First-principles data

formula; system; functional; remark; result
5-layer stack of MoS2 in AbA CaC AbA BaB AcA stacking; sites lettered from the bottom, anions in capitals; optB86b-vdW; not checked against measurements; "mean electrostatic potential at layer 2's atoms minus layer 1's (from the bottom) 65.4 mV; mean electrostatic potential at layer 3's atoms minus layer 2's (from the bottom) -58.2 mV; mean electrostatic potential at layer 4's atoms minus layer 3's (from the bottom) -1.4 mV; mean electrostatic potential at layer 5's atoms minus layer 4's (from the bottom) -65.2 mV"
4L WS2 (AbA/BcB/AbA/BcB); sites lettered from the bottom, anions in capitals; r2SCAN+rVV10; not checked against measurements; "mean electrostatic potential at layer 2's atoms minus layer 1's (from the bottom) -46.1 mV; electron transfer upward from layer 1 to layer 2 1.62 ×10¹² cm⁻²; mean electrostatic potential at layer 3's atoms minus layer 2's (from the bottom) 54.0 mV; electron transfer upward from layer 2 to layer 3 -1.73 ×10¹² cm⁻²; mean electrostatic potential at layer 4's atoms minus layer 3's (from the bottom) -60.4 mV; electron transfer upward from layer 3 to layer 4 1.73 ×10¹² cm⁻²"
4L WSe2 with the stacking sequence AbA/BcB/CaC/AcA; sites lettered from the bottom, anions in capitals; LDA; not checked against measurements; "mean electrostatic potential at layer 2's atoms minus layer 1's (from the bottom) -52.0 mV; mean electrostatic potential at layer 3's atoms minus layer 2's (from the bottom) -64.1 mV; mean electrostatic potential at layer 4's atoms minus layer 3's (from the bottom) -14.5 mV"
5-layer stack of BN in Ab Bc Cb Ba Ac stacking; sites lettered from the bottom, anions in capitals; r2SCAN+rVV10; not checked against measurements; "mean electrostatic potential at layer 2's atoms minus layer 1's (from the bottom) 142.4 mV; electron transfer upward from layer 1 to layer 2 -3.29 ×10¹² cm⁻²; mean electrostatic potential at layer 3's atoms minus layer 2's (from the bottom) 6.4 mV; electron transfer upward from layer 2 to layer 3 0.01 ×10¹² cm⁻²; mean electrostatic potential at layer 4's atoms minus layer 3's (from the bottom) 119.5 mV; electron transfer upward from layer 3 to layer 4 -3.22 ×10¹² cm⁻²"
3-layer MoSe2 slab with the stacking sequence AbA BcB CaC; sites lettered from the bottom, anions in capitals; r2SCAN+rVV10; not checked against measurements; "mean electrostatic potential at layer 2's atoms minus layer 1's (from the bottom) -40.7 mV; electron transfer upward from layer 1 to layer 2 1.42 ×10¹² cm⁻²; mean electrostatic potential at layer 3's atoms minus layer 2's (from the bottom) -55.6 mV; electron transfer upward from layer 2 to layer 3 1.57 ×10¹² cm⁻²"